Simulation summary

We ran SCAN+rVV10 on PbCd₅Se₆ (C2/m) and found that its theoretical band gap is 0.19 eV.

We ran HSE06 on CsIrSe₂ (P6₃/mmc) and found that its theoretical band gap is 1.93 eV.

We ran HSE06 on AgIn₂PS₂ (I4̄m2) and found that its theoretical band gap is 1.21 eV.

We ran HSEsol on Ru₃Rh (Pm3̄m) and found that its theoretical band gap is 0.00 eV.

We ran optB88-vdW on Ti₈Fe₂ZnCd (I4/mmm) (+1.5% uniaxial strain along [001]) and found that its theoretical band gap is 0.00 eV.

We ran revM11 on Sn₂OFI (Cmme) and found that its theoretical band gap is 7.01 eV.

Experiment gives unstrained ZnS0.5Te0.5 (alloy) a band gap of 2.36 eV. When ordered ZnS₀.₅Te₀.₅ (P3m1) (-2.4% biaxial strain in the (11-20) plane) is calculated with HISS, the theoretical band gap is 1.54 eV.

Experiment gives unstrained InGaZnO4 (R-3m) a band gap of 3.5 eV (single crystal). We ran DD-r2SCANH+SOC on InGaZnO₄ (R3m) (+0.75% uniaxial strain along [1-100]) and found that its theoretical band gap is 3.99 eV.

When Rb₂PtF₄Cl₂ (I4/mmm) (on the lattice of Cs2PtF4Cl2) is calculated with TPSS, the theoretical band gap is 2.22 eV.

When GeSi₂ (I4₁/amd) (+2.4% biaxial strain in the (001) plane) is calculated with HSE06, the theoretical band gap is 0.68 eV.

When BaZnSn (Cmcm) is calculated with LDA, the theoretical band gap is 0.00 eV.

When NbBrCl (P3m1) (on the lattice of VBrCl) is calculated with mTASK (remark: doubtful: a missing or small moment may come from starting with too little spin, or none), the theoretical band gap is 0.00 eV.

We ran SOGGA on CuAl₃Sb₂Te₂ (P4̄m2) and found that its theoretical band gap is 0.83 eV.

We ran HSE06+D3 on TiZr3SSe7 (P3m1) (-0.5% biaxial strain in the (0001) plane) and found that its theoretical band gap is 0.64 eV.

When LaLuV₂O₈ (I4̄m2) (+1% biaxial strain in the (001) plane) is calculated with PBEsol, the theoretical band gap is 2.99 eV.

We ran HSE12 on K₄Au₄SeS₃ (Pm) and found that its theoretical band gap is 3.28 eV.

When Bi (phase not stated) is measured, the band gap is 0.8 eV (monolayer, planar honeycomb bonded to SiC(0001), topologically nontrivial gap). We ran GAM on Bi-IV and found that its theoretical band gap is 0.00 eV.

We ran HSE06 on Mg₃BN₃ (P4/mmm) (-3% biaxial strain in the (001) plane, other dimensions held) and found that its theoretical band gap is 1.50 eV.

We ran LDA on Ca6HfSe8 (Fm-3m) and found that its theoretical band gap is 1.56 eV.

When Fe₃Mo₃Pt₂ (R32) is calculated with PBEsol, the theoretical band gap is 0.00 eV.

As measured, Si0.5Ge0.5 (alloy, amorphous) has an optical gap of 1.45 eV (film, hydrogenated a-Si,Ge:H, about 50 at.% Ge, glow discharge, Tauc plot). When ordered Si₀.₅Ge₀.₅ (R3̄m) is calculated with HSE06, the theoretical band gap is 0.91 eV.

We ran HSE06 on NaBeP (P63/mmc) and found that its theoretical band gap is 2.15 eV.

We ran HSE12s on Na₂AuCoO₄ (Cm) (+1.5% biaxial strain in the (100) plane) and found that its theoretical band gap is 4.00 eV.

We ran optB86b-vdW on HgGa₄P₄Se (R3m) (+1.5% biaxial strain in the (0001) plane, other dimensions held) and found that its theoretical band gap is 0.55 eV.